At the PBEsol level, Y2MnCrO6 (space group P-6m2, No. 187) shows a total magnetic moment per atom of 0.7 μB/atom.